Simulation summary

aqueous-phase conversion of [B(OH)4]⁻ to [B(C2H3O2)(OH)3]⁻ by C2H4O2 with release of H2O, ligand, in any protonation state: acetate by ωB97M-V/SMD//B3LYP-D4 with 12 explicit outer waters plus a DLPNO-CCSD(T) correction found without them (remark: not checked against measurements, and ωB97M-V/SMD's mean absolute error on binding constants is 1.8 log units) → log_10 K (25 °C) 2.3
aqueous equilibrium [SiO(OH)3]⁻ + C2H5NO2 ⇌ [Si(C2H4NO2)(OH)4]⁻, ligand, in any protonation state: glycinate by ωB97M-V/SMD//B3LYP-D4 with 12 explicit outer waters (remark: not checked against measurements, and ωB97M-V/SMD's mean absolute error on binding constants is 1.8 log units) → log_10 K (25 °C) -7.0, ΔG°_rxn(25 °C) 40.2 kJ mol⁻¹
reaction of [Ti(OH)4(H2O)2] with C3H7NO3 in water to give [Ti(C3H6NO3)(OH)3(H2O)] and 2 H2O, ligand, in any protonation state: L-serinate by PBE0-D3(BJ)/SMD//B3LYP-D4 with 12 explicit outer waters (remark: not checked against measurements, and ωB97M-V/SMD's mean absolute error on binding constants is 1.8 log units) → log_10 K (25 °C) 8.3
the aqueous equilibrium [WO2(OH)2(H2O)2] + C2H2O4 ⇌ [WO(C2O4)(OH)2(H2O)] + 2 H2O, ligand, in any protonation state: oxalate by ωB97M-V/C-PCM//B3LYP-D4 with no outer waters (remark: not checked against measurements, and ωB97M-V/SMD's mean absolute error on binding constants is 8.1 log units) → log_10 K (25 °C) 4.3
reaction of [Ti(OH)4(H2O)2] with H⁺ and Cl⁻ in water to give [TiCl(OH)3(H2O)2] and H2O by r2SCAN-D4/SMD//B3LYP-D4 with no outer waters and a literature proton hydration energy (remark: not checked against measurements, and ωB97M-V/SMD's mean absolute error on binding constants is 8.1 log units) → log_10 K (25 °C) 10.2
conversion of aqueous [Pt(OH)6]²⁻ to [PtCl(OH)5]²⁻ and H2O by H⁺ and Cl⁻ ions by PBE0-D3(BJ)/SMD//B3LYP-D4 with 12 explicit outer waters (remark: not checked against measurements, and ωB97M-V/SMD's mean absolute error on binding constants is 1.8 log units) → log_10 K (25 °C) 5.5
aqueous-phase conversion of [VO2(OH)2]⁻ to [VO2(H2PO4)(OH)]⁻ by H3PO4 with release of H2O, ligand, in any protonation state: phosphate by LC-ωPBE-D3(BJ)/SMD//B3LYP-D4 with no outer waters (remark: not checked against measurements, and ωB97M-V/SMD's mean absolute error on binding constants is 8.1 log units) → log_10 K (25 °C) 5.1
reaction [WO2(OH)2(H2O)2] + H4SiO4 ⇌ [WO2(H3SiO4)(OH)(H2O)2] + H2O in aqueous solution, ligand, in any protonation state: silicate by PBE0-D3(BJ)/SMD//B3LYP-D4 with no outer waters (remark: not checked against measurements, and ωB97M-V/SMD's mean absolute error on binding constants is 8.1 log units) → log_10 K (25 °C) 2.0
aqueous equilibrium [TiCl(OH)(H2O)4]²⁺ + Cl⁻ + H⁺ ⇌ [TiCl2(H2O)4]²⁺ + H2O by PBE0-D3(BJ)/SMD//B3LYP-D4 with no outer waters and a literature proton hydration energy (remark: not checked against measurements, and ωB97M-V/SMD's mean absolute error on binding constants is 8.1 log units) → log_10 K (25 °C) -2.7
reaction [MoO2(OH)2(H2O)] + C2H4O3 ⇌ [MoO2(C2H3O3)(OH)(H2O)] + H2O in aqueous solution, ligand, in any protonation state: glycolate by r2SCAN-D4/SMD//B3LYP-D4 with 12 explicit outer waters (remark: not checked against measurements, and ωB97M-V/SMD's mean absolute error on binding constants is 1.8 log units) → log_10 K (25 °C) 6.5
aqueous-phase conversion of [TeOF4(OH)]⁻ to [TeOF5]⁻ by HF with release of H2O by DLPNO-CCSD(T)/CBS//B3LYP-D4 plus ωB97M-V/SMD solvation with no outer waters (remark: not checked against measurements, and ωB97M-V/SMD's mean absolute error on binding constants is 8.1 log units) → log_10 K (25 °C) 0.7
formation of [SiF4(OH)2]²⁻ from [SiF3(OH)3]²⁻ and HF in aqueous solution with release of H2O by PBE0-D3(BJ)/SMD//B3LYP-D4 with no outer waters (remark: not checked against measurements, and ωB97M-V/SMD's mean absolute error on binding constants is 8.1 log units) → log_10 K (25 °C) 12.1
the aqueous equilibrium [VO(OH)3] + Cl⁻ + H2O + H⁺ ⇌ [VO2Cl(H2O)3] by ωB97M-V/C-PCM//B3LYP-D4 with no outer waters and a literature proton hydration energy (remark: not checked against measurements, and ωB97M-V/SMD's mean absolute error on binding constants is 8.1 log units) → log_10 K (25 °C) -6.4
aqueous-phase conversion of [B(HO2)(OH)3]⁻ to [B(HO2)2(OH)2]⁻ by H2O2 with release of H2O, ligand, in any protonation state: peroxide by PBE0-D3(BJ)/SMD//B3LYP-D4 with 12 explicit outer waters (remark: not checked against measurements, and ωB97M-V/SMD's mean absolute error on binding constants is 1.8 log units) → log_10 K (25 °C) 3.1
aqueous-phase conversion of [Ge(OH)5]⁻ to [Ge(C2H4NO2)(OH)4]⁻ by C2H5NO2 with release of H2O, ligand, in any protonation state: glycinate by DLPNO-CCSD(T)/CBS//B3LYP-D4 plus ωB97M-V/SMD solvation with no outer waters (remark: not checked against measurements, and ωB97M-V/SMD's mean absolute error on binding constants is 8.1 log units) → log_10 K (25 °C) 2.5
reaction of [TaO(OH)3(H2O)2] with C3H4O4 in water to give [Ta(C3H2O4)(OH)3(H2O)] and 2 H2O, ligand, in any protonation state: malonate by r2SCAN-D4/SMD//B3LYP-D4 with 12 explicit outer waters (remark: not checked against measurements, and ωB97M-V/SMD's mean absolute error on binding constants is 1.8 log units) → log_10 K (25 °C) 4.9
ligand exchange [VO2(H2O)4]⁺ + C2H5NO2 → [VO(C2H5NO2)(OH)2(H2O)2]⁺ + H2O in water, ligand, in any protonation state: glycinate by ωB97M-V/SMD//B3LYP-D4 with 12 explicit outer waters (remark: not checked against measurements, and ωB97M-V/SMD's mean absolute error on binding constants is 1.8 log units) → log_10 K (25 °C) 0.8, ΔG°_rxn(25 °C) -4.8 kJ mol⁻¹
reaction of [HfCl2(OH)2(H2O)2] with H⁺ and Cl⁻ in water to give [HfCl3(OH)(H2O)2] and H2O by r2SCAN-D4/SMD//B3LYP-D4 with no outer waters and a literature proton hydration energy (remark: not checked against measurements, and ωB97M-V/SMD's mean absolute error on binding constants is 8.1 log units) → log_10 K (25 °C) 5.7
reaction [Ge(OH)4] + C6H6O2 ⇌ [Ge(C6H4O2)(OH)2(H2O)] + H2O in aqueous solution, ligand, in any protonation state: catecholate by r2SCAN-D4/SMD//B3LYP-D4 with 12 explicit outer waters (remark: not checked against measurements, and ωB97M-V/SMD's mean absolute error on binding constants is 1.8 log units) → log_10 K (25 °C) 0.7
complex formation equilibrium HF + [TiF(OH)(H2O)4]²⁺ ⇌ [TiF2(H2O)4]²⁺ + H2O in aqueous medium by r2SCAN-D4/SMD//B3LYP-D4 with no outer waters (remark: not checked against measurements, and ωB97M-V/SMD's mean absolute error on binding constants is 8.1 log units) → log_10 K (25 °C) 2.7
reaction [ZrF(OH)3(H2O)2] + HF ⇌ [ZrF2(OH)2(H2O)2] + H2O in aqueous solution by PBE0-D3(BJ)/SMD//B3LYP-D4 with no outer waters (remark: not checked against measurements, and ωB97M-V/SMD's mean absolute error on binding constants is 8.1 log units) → log_10 K (25 °C) 11.1
the aqueous equilibrium [MoO2(OH)2(H2O)] + C4H6O5 ⇌ [MoO2(C4H4O5)(H2O)2] + H2O, ligand, in any protonation state: L-malate by DLPNO-CCSD(T)/CBS//B3LYP-D4 plus ωB97M-V/SMD solvation with no outer waters (remark: not checked against measurements, and ωB97M-V/SMD's mean absolute error on binding constants is 8.1 log units) → log_10 K (25 °C) 2.9
the aqueous equilibrium [SbCl(OH)3]⁻ + Cl⁻ + H⁺ ⇌ [SbCl2(OH)2]⁻ + H2O by DLPNO-CCSD(T)/CBS//B3LYP-D4 plus ωB97M-V/SMD solvation with no outer waters and a literature proton hydration energy (remark: not checked against measurements, and ωB97M-V/SMD's mean absolute error on binding constants is 8.1 log units) → log_10 K (25 °C) 11.9
aqueous conversion of Hf(SO4)(OH)2(H2O)3, HSO4⁻ and H⁺ into Hf(SO4)2(H2O)4 plus H2O, ligand, in any protonation state: sulfate by PBE0-D3(BJ)/SMD//B3LYP-D4 with 12 explicit outer waters (remark: not checked against measurements, and ωB97M-V/SMD's mean absolute error on binding constants is 1.8 log units) → log_10 K (25 °C) 8.7
aqueous equilibrium [B(OH)4]⁻ + C4H6O6 ⇌ [B(C4H4O6)(OH)2]⁻ + 2 H2O, ligand, in any protonation state: L-tartrate by DLPNO-CCSD(T)/CBS//B3LYP-D4 plus ωB97M-V/SMD solvation with no outer waters (remark: not checked against measurements, and ωB97M-V/SMD's mean absolute error on binding constants is 8.1 log units) → log_10 K (25 °C) 11.4
the aqueous equilibrium [Ge(OH)4] + C3H6O3 ⇌ [Ge(C3H4O3)(OH)2(H2O)] + H2O, ligand, in any protonation state: L-lactate by PBE0-D3(BJ)/SMD//B3LYP-D4 with no outer waters (remark: not checked against measurements, and ωB97M-V/SMD's mean absolute error on binding constants is 8.1 log units) → log_10 K (25 °C) -1.1
aqueous-phase conversion of [MoOF3(OH)(H2O)]⁻ to [MoOF4(H2O)]⁻ by HF with release of H2O by PBE0-D3(BJ)/SMD//B3LYP-D4 with no outer waters (remark: not checked against measurements, and ωB97M-V/SMD's mean absolute error on binding constants is 8.1 log units) → log_10 K (25 °C) 6.3
binding of NH2OH to [Sb(OH)3] in water to give [Sb(NH2OH)(OH)3], ligand, in any protonation state: hydroxylamine by r2SCAN-D4/SMD//B3LYP-D4 with 12 explicit outer waters (remark: not checked against measurements, and ωB97M-V/SMD's mean absolute error on binding constants is 1.8 log units) → log_10 K (25 °C) 1.1
conversion of aqueous [Sn(OH)6]²⁻ to [SnCl(OH)5]²⁻ and H2O by H⁺ and Cl⁻ ions by ωB97M-V/C-PCM//B3LYP-D4 with no outer waters and a literature proton hydration energy (remark: not checked against measurements, and ωB97M-V/SMD's mean absolute error on binding constants is 8.1 log units) → log_10 K (25 °C) 12.1
formation of [MoO3(C2H2O3)]²⁻ from [MoO4]²⁻ and C2H4O3 in aqueous solution with release of H2O, ligand, in any protonation state: glycolate by ωB97M-V/C-PCM//B3LYP-D4 with no outer waters (remark: not checked against measurements, and ωB97M-V/SMD's mean absolute error on binding constants is 8.1 log units) → log_10 K (25 °C) 8.3
aqueous equilibrium [TaO(OH)4(H2O)]⁻ + C4H6O6 ⇌ [Ta(C4H3O6)(OH)3]⁻ + 3 H2O, ligand, in any protonation state: L-tartrate by ωB97M-V/SMD//B3LYP-D4 with no outer waters (remark: not checked against measurements, and ωB97M-V/SMD's mean absolute error on binding constants is 8.1 log units) → log_10 K (25 °C) 18.6, ΔG°_rxn(25 °C) -105.9 kJ mol⁻¹
the aqueous equilibrium [MoO2(H2PO4)(OH)(H2O)2] + H3PO4 ⇌ [MoO2(H2PO4)2(H2O)2] + H2O, ligand, in any protonation state: phosphate by r2SCAN-D4/SMD//B3LYP-D4 with no outer waters (remark: not checked against measurements, and ωB97M-V/SMD's mean absolute error on binding constants is 8.1 log units) → log_10 K (25 °C) 1.3